At the r2SCAN level, a sheet of Al$_4$InGaTe$_3$Se$_3$ shows an alloy formation energy referenced to the corresponding In$_5$GaTe$_3$Se$_3$ and Al$_5$GaTe$_3$Se$_3$ sheets of -5.467 meV/atom.